{"formula": "clean RuAl(110) slab", "case": "surface Ru atom (bonded to H, 6 Al and 4 Ru; level with the adsorbate-free surface's top heavy atom) beside reacted dicobalt hexacarbonyl tert-butylacetylene (split into C10H9Co2O4 (on Al and Ru), 2 × CO (on Ru) and H (on Ru)), coverage 1.00 per nm²", "xc": "PBEsol ΔSCF on r2SCAN+rVV10 geometries", "remark": "its lab check passed, but had no case like this; its calibration, in a metal, may not carry over; other products may be lower", "core-level Ru 3d5/2 binding energy (from the Fermi level, calibrated to one measured line) [eV]": 278.58}
{"formula": "bare Ru(0001)", "case": "surface Ru atom (bonded to H and 9 Ru, and to Si of the adsorbate; 0.1 Å above the adsorbate-free surface's top heavy atom; one of 2 alike) beside reacted SiH3(NEt2) (split into C4H10NSi (on Ru) and 3 × H (on Ru)), coverage 0.99 per nm²", "xc": "PBEsol ΔSCF on r2SCAN+rVV10 geometries", "remark": "its lab check passed, but had no case like this; other products may be lower", "core-level Ru 3d5/2 binding energy (from the Fermi level, calibrated to one measured line) [eV]": 279.63, "core-level Ru 3d5/2 binding-energy shift (relative to the substrate's own line) [eV]": -0.37}